First-principles data

compound, space group, case, functional, result
Hf2CrN3, P-3m1, -, DFT-HSE06, largest spin moment on one atom 2.381 μB
(110) ordered Sr0.2Ca0.8S surface, C2/m, 11.4 Å slab, WC, electron affinity 2.0 eV